First-principles data

r²SCAN+rVV10 gives the etch step (*Si)2(*SiF)SiF + CF2(g) → (*Si)2SiF-CF2-*SiF (CF2 inserting into the Si-Si dimer bond) on (2×1) Si(100) with one fluorine atom chemisorbed on each atom of the surface dimers (1.18 nm² supercell) a zero-point energy correction to the barrier relative to the adsorbed reactant of 0.00 eV, a ZPE correction to ETS (referenced to the separated reactants) of 0.05 eV, a ΔE_ZPE of adsorption into the pre-reaction state of 0.05 eV and a zero-point vibrational energy (ZPVE) contribution to the reaction energy from isolated reactants to product of 0.10 eV. r²SCAN+rVV10 gives the reaction N-H* + SiMe3(NMe2) → N-SiMe3* + HNMe2 (first ligand exchange) on NH2-functionalized α-cristobalite SiO2(101) with 4.9 groups/nm² (surface cell area 1.63 nm²) (remark: the surface is metastable, as it has a lower form) a ZPE correction to the activation barrier, relative to the adsorbed state of -0.05 eV, a zero-point correction to ETS, with the separated reactants as the zero of energy of -0.04 eV, a ZPE(adsorbed state before reaction) − ZPE(separated reactants) of 0.01 eV and a ZPE(separated products) − ZPE(separated reactants) of 0.05 eV.